Simulation summary

crystal & functional & result \\
\hline
30% WS2-alloyed WSe2:Ta (N_Ta = 10^18 cm⁻³, T_growth = 600 °C, anion share = 0.7) & VASP (PBEsol with hybrid band edges) & log₁₀(p/cm⁻³) 17.15; supersaturation in energy terms -0.794 eV \\
CuInSe2:Zn ([Zn] = 10^18 cm⁻³, growth temperature 600 °C, anion share 1, Cu share 0.8) & VASP (PBEsol) & log₁₀(p/cm⁻³) 20.88; acceptor ionization energy EA 0.0386 eV; common logarithm of the compensating charge per cubic centimetre 19.88; supersaturation in energy terms -0.652 eV \\
Zn-doped GaSb (10^19.05 cm⁻³) grown at 450 °C with an anion share of 0.4 & VASP (PBEsol) & log₁₀(p/cm⁻³) 19.28; acceptor ionization energy EA 0.0105 eV; common logarithm of the compensating charge per cubic centimetre 12.63; supersaturation in energy terms -0.556 eV \\
P-doped ZnTe (10^19.38 cm⁻³) grown at 1000 °C with an anion share of 0.2 & VASP (PBEsol with hybrid band edges) & log₁₀(p/cm⁻³) 19.35; common logarithm of the compensating charge per cubic centimetre 18.25; supersaturation in energy terms -0.0122 eV \\
30% GaP-alloyed InP:Mg (N_Mg = 10^19.6 cm⁻³, T_growth = 1000 °C, anion share = 0.4) & VASP (PBEsol with hybrid band edges) & log₁₀(p/cm⁻³) 18.34; decimal logarithm of the solubility in atoms per cubic centimetre 19.39; supersaturation in energy terms 0.0373 eV \\
GaSe, doped with 10^18 cm⁻³ Cd, grown at 800 °C with anion share 0.77 & VASP (PBEsol with hybrid band edges) & log₁₀(p/cm⁻³) 16.22; supersaturation in energy terms 0.0210 eV \\
4H-SiC:Al ([Al] = 10^20.7 cm⁻³, growth temperature 1600 °C, anion share 1) & our DFT code (r²SCAN) & log₁₀(p/cm⁻³) 20.70; acceptor ionization energy EA 0.160 eV; supersaturation in energy terms 0.534 eV \\
Si:Ga (N_Ga = 10^20.04 cm⁻³, T_growth = 850 °C) & VASP (PBEsol with hybrid band edges) & log₁₀(p/cm⁻³) 20.04; acceptor ionization energy EA 0.0431 eV; common logarithm of the compensating charge per cubic centimetre 17.11; supersaturation in energy terms 0.318 eV \\